DFT results

Formula, System, Method, Remark, Result
clean GaN(10-10) surface, "surface Ga atom (bonded to 3 N, and to C of the adsorbate; 0.1 Å above the adsorbate-free surface's top heavy atom) beside intact adsorbed C2H4, coverage 1.01 per nm²", PBEsol ΔSCF on r2SCAN+rVV10 geometries, "its lab check passed, but had no case like this", Ga 2p3/2 binding energy shift relative to the substrate peak 0.08 eV
clean β-Ga2O3(010) slab, "surface Ga atom (bonded to 3 O, and to C of the adsorbate; 0.1 Å above the adsorbate-free surface's top heavy atom) beside reacted GaEt3 (split into C4H10Ga (on O) and C2H5 (on Ga)), coverage 0.73 per nm²", PBEsol ΔSCF on r2SCAN+rVV10 geometries, "its lab check passed, but had no case like this; the surface is metastable, as it has a lower form; other products may be lower", Ga 2p3/2 binding energy shift relative to the substrate peak -0.39 eV
bare W(110), "Ga atom (bonded to 3 C, and to 3 W of the surface) of intact adsorbed GaEt3, coverage 0.88 per nm²", r2SCAN ΔSCF on r2SCAN+rVV10 geometries, "not checked against measurements; at best metastable, as a reacted form is lower", "ΔBE Ga 2p3/2 + φ (ref. Ga bonded to 3 C in gaseous GaEt3, φ of the adsorbate-free surface) -1.89 eV; initial-state part of the Ga 2p3/2 shift (relative to Ga bonded to 3 C in gaseous GaEt3, after adding the adsorbate-free surface's work function) 1.04 eV; final-state (screening) part of the Ga 2p3/2 shift (relative to Ga bonded to 3 C in gaseous GaEt3, after adding the adsorbate-free surface's work function) -2.93 eV"
α-cristobalite SiO2(101) with 4.9 single silanols per nm², "Ga atom (bonded to 3 Br, and to O of the surface) of intact adsorbed GaBr3, coverage 0.61 per nm²", r2SCAN ΔSCF on r2SCAN+rVV10 geometries, not checked against measurements, "Ga 2p3/2 core-level shift with respect to Ga bound to 3 Br atoms in gaseous GaBr3 -1.36 eV; Ga 2p3/2 CLS in the initial-state approximation, relative to Ga bonded to 3 Br in an isolated GaBr3 molecule -0.82 eV; final-state contribution to the Ga 2p3/2 core-level shift relative to Ga bonded to 3 Br in gas-phase GaBr3 -0.54 eV"
bare GaAs(110), "surface Ga atom (bonded to 3 As, and to O of the adsorbate; 0.5 Å below the adsorbate-free surface's top heavy atom; one of 2 alike) beside intact adsorbed Si(OEt)4, coverage 0.74 per nm²", HSE06 ΔSCF on r2SCAN+rVV10 geometries, "its lab check passed, but had no case like this", Ga 2p3/2 binding energy shift relative to the substrate peak 0.29 eV
amorphous InGaZnO4 with 6.9 OH per nm², "surface Ga atom (bonded to 4 O; 4.7 Å below the adsorbate-free surface's top heavy atom) beside the adsorbed product of the step O-H* + O-AlCl2* → (O)2AlCl* + HCl (earlier: AlCl3 monomer binds at O-H and loses Cl as HCl), coverage 0.86 per nm²", PBEsol ΔSCF on r2SCAN+rVV10 geometries, "its lab check passed, but had no case like this; one small patch, and a learned potential made the glass; the surface is metastable, as it has a lower form; the product may have lower forms", Ga 2p3/2 binding energy shift relative to the substrate peak -0.16 eV
β-Si3N4 (10-10) with surface densities of 4.5 nm⁻² for NH2 and 4.5 nm⁻² for NH, "Ga atom (bonded to 3 C, and to N of the surface) of intact adsorbed GaMe3, coverage 0.76 per nm²", HSE06 ΔSCF on r2SCAN+rVV10 geometries, not checked against measurements, Ga 2p3/2 core-level shift (CLS) from gallium coordinated to 3 C in an isolated GaMe3 molecule -2.75 eV
clean In0.5Ga0.5As(110) surface, "surface Ga atom (bonded to 3 As, and to O of the adsorbate; 0.6 Å below the adsorbate-free surface's top heavy atom) beside intact adsorbed HCOOH, coverage 0.69 per nm²", r2SCAN ΔSCF on r2SCAN+rVV10 geometries, "its lab check passed, but had no case like this; the alloy is an ordered stand-in", "Ga 2p3/2 binding energy shift relative to the substrate peak 0.16 eV; Ga 2p3/2 XPS shift due to initial-state effects, measured from the substrate's own peak -0.18 eV; final-state relaxation term in BE(Ga 2p3/2) − BE(substrate Ga 2p3/2) 0.34 eV"